DFT (r2SCAN) gives BPdPt (Pmn21) a density of states at the Fermi level of 0.26 per eV per atom.
DFT (r2SCAN) gives Ca3Y4S8 (C2/m) a density of states at the Fermi level of 0.23 per eV per atom.
DFT (r2SCAN) predicts that Co3Mg2Sb (R-3m) has a density of states at the Fermi level of 0.42 per eV per atom.
DFT (r2SCAN) gives GeSi2Y5 (I4/mcm) a density of states at the Fermi level of 0.95 per eV per atom.